First-principles data

- CsCaI3 (R-3c), Cl-on-I substitution (Cl(I)), 1 of 18 replaced: hybrid DFT (HSE06) mean dopant–neighbour distance over the 2 closest atoms 2.710 angstrom
- BaTeSe2 (P4mm), Bi substituting for Se, 12.5% Bi: DFT-PBEsol mean dopant–neighbour distance over the 2 closest atoms 3.103 angstrom, volume change per atom 3.268 %
- delafossite AgInO2 (R-3m), Zr substituting for Ag, 1 in 16: DFT (r2SCAN) mean dopant–neighbour distance over the 2 closest atoms 2.077 angstrom, volume change per atom 0.759 %
- Ca2Ga2O5 (Ima2), Br-on-O substitution (Br(O)) (6-fold site), 1 of 20 replaced: DFT (r2SCAN) (remark: doubtful: a label or description may not fit the structure that was computed) mean dopant–neighbour distance over the 2 closest atoms 2.637 angstrom
- MgC2 (P4_2/mnm), Te-on-Mg substitution (Te(Mg)), with 25% tellurium: DFT (r2SCAN) (remark: doubtful) mean dopant–neighbour distance over the 2 closest atoms 2.221 angstrom
- FeC6N6H8O2 (C2/m), Si substituting for N (next to 2 C), 1 in 12: r²SCAN+rVV10 mean dopant–neighbour distance over the 2 closest atoms 1.848 angstrom, volume change per atom 10.08 %
- Y2C3N6 (C2/m), Al substituting for C (site 1 of 2), 1 in 9: hybrid DFT (HSE06) (remark: doubtful: the cells may differ in a second way, such as a distortion that only some of them made, so their differences needn't come from the stated change) mean dopant–neighbour distance over the 2 closest atoms 1.802 angstrom
- Ca4Al6O13 (I-43m), S-on-O substitution (S(O)) (3-fold site), with 7.69% sulfur: DFT-PBEsol mean dopant–neighbour distance over the 2 closest atoms 2.213 angstrom, volume change per atom 3.768 %